Computed values

Q: What does TM give for NbTaPtTe6 (space group Cm) (+3% isotropic strain within the (001) plane)?
A: The density of states within about 0.2 eV of the Fermi level is 0.292 states/eV per atom.

Task: estimate the r2SCAN+rVV10 result for Pt4Y3As4 (space group Immm).
Answer: volume 19.5 Å³/atom

Task: estimate the DFT (r2SCAN) result for HfK2HF5 (space group Amm2) (under an applied pressure of 4 GPa).
Answer: median energy of the optical transitions 12.64 eV

Task: estimate the DFT (LDA) result for GaScY2N4 (space group Fmmm) (remark: doubtful: it includes the strain energy of another functional's geometry).
Answer: energy of formation -1.82 eV/atom